tetragonal Cs₂MgI₂Cl₂ [I4/mmm, No. 139]; r2SCAN+rVV10 with independent particles and G0W0's gap, at long wavelengths; IPA birefringence Δn(0) in the static limit 0.025; independent-particle refractive index in the long-wavelength limit 1.71
tetragonal MgSn₄O₂(BO₃)₂ [P4̄, No. 81]; r2SCAN with independent particles and HSE06's gap, at long wavelengths; IPA birefringence Δn(0) in the static limit 0.067; independent-particle refractive index in the long-wavelength limit 2.02
Ba2InAlO5 [P63/mmc]; r2SCAN with independent particles and HSE06's gap, at long wavelengths; IPA birefringence Δn(0) in the static limit 0.046; independent-particle refractive index in the long-wavelength limit 1.84
tetragonal NaZnP [P4/nmm, No. 129]; r2SCAN+rVV10 with independent particles and HSE06's gap, at long wavelengths; IPA birefringence Δn(0) in the static limit 0.140; independent-particle refractive index in the long-wavelength limit 2.80
trigonal BaSr₂GeBr₂ [P3̄m1, No. 164]; r2SCAN+rVV10 with independent particles and HSE06's gap, at long wavelengths; IPA birefringence Δn(0) in the static limit 0.114; independent-particle refractive index in the long-wavelength limit 2.94
rhombohedral Hg₃BO₃ [R3̄, No. 148]; r2SCAN with independent particles and HSE06's gap, at long wavelengths; IPA birefringence Δn(0) in the static limit 0.268; independent-particle refractive index in the long-wavelength limit 2.40
chalcopyrite MgSnP₂; r2SCAN with independent particles and r2SCAN's gap, at long wavelengths; IPA birefringence Δn(0) in the static limit 0.039; independent-particle refractive index in the long-wavelength limit 2.94
K2SnTe5 [I4/mcm]; r2SCAN+rVV10 with independent particles and HSE06's gap, at long wavelengths; IPA birefringence Δn(0) in the static limit 1.186; independent-particle refractive index in the long-wavelength limit 3.78
Mg3W4Se8Br6 [P312]; r2SCAN+rVV10 with independent particles and HSE06's gap, at long wavelengths; IPA birefringence Δn(0) in the static limit 0.484; independent-particle refractive index in the long-wavelength limit 2.69
rhombohedral RbBr₃ [R3̄m, No. 166]; r2SCAN with independent particles and HSE06's gap, at long wavelengths; IPA birefringence Δn(0) in the static limit 0.999; independent-particle refractive index in the long-wavelength limit 2.02
α-NbO(PO₄); r2SCAN+rVV10 with independent particles and HSE06's gap, at long wavelengths; IPA birefringence Δn(0) in the static limit 0.104; independent-particle refractive index in the long-wavelength limit 1.95
triclinic (BrCl)₂(BrF₃) [P1, No. 1]; r2SCAN+rVV10 with independent particles and HSE06's gap, at long wavelengths; IPA birefringence Δn(0) in the static limit 0.808; independent-particle refractive index in the long-wavelength limit 1.98